Simulation summary

- reaction SiO* → O* + Si* on Ru/Si-terminated CsCl-type RuSi(110): rev-vdW-DF2 O-Si distance in the transition state (breaking bond) 2.22 Å, magnitude of the transition state's imaginary frequency (rigid slab) 218 cm-1, net Bader charge on the adsorbate in the transition state -0.75 e, zero-point correction to the forward barrier -0.03 eV
- fragmentation of Si(CH3)2(OC(CH3)(CHC(CH3)(O))) adsorbed on Mo(110) into the surface species Si(CH3)2 and 2,4-pentanedionate, acac: acetylacetonate: rev-vdW-DF2 O-Si distance in the transition state (breaking bond) 2.37 Å, magnitude of the transition state's imaginary frequency (rigid slab) 83 cm-1, net Bader charge on the adsorbate in the transition state -1.67 e, zero-point correction to the forward barrier -0.02 eV
- Si–O bond scission in SiO* to give Si* and O* on Ni/Si-terminated NiSi(111): rev-vdW-DF2 O-Si distance in the transition state (breaking bond) 2.02 Å, magnitude of the transition state's imaginary frequency (rigid slab) 179 cm-1, net Bader charge on the adsorbate in the transition state -1.07 e, zero-point correction to the forward barrier -0.05 eV
- reaction cyclo[C(CF3)CHC(CF3)OSiHO]* → SiHOC(CF3)(CHC(CF3)(O))* on Cu(111): rev-vdW-DF2 O-Si distance in the transition state (breaking bond) 2.71 Å, magnitude of the transition state's imaginary frequency (rigid slab) 70 cm-1, net Bader charge on the adsorbate in the transition state -0.64 e, zero-point correction to the forward barrier -0.06 eV